Formula & Space group & Method & Maximum local magnetic moment [Bohr magnetons] & J$_{s}$ [T] & abs(P(E$_{F}$)) [%] & min(E$_{non}$-FM) − E$_{FM}$ [meV per magnetic atom] \\
\hline
Fe$_{3}$Mn$_{3}$Ru$_{2}$Sc$_{2}$Zr$_{2}$ & P-6m2 & r²SCAN & 3.15 & 0.55 & 6 & -64 \\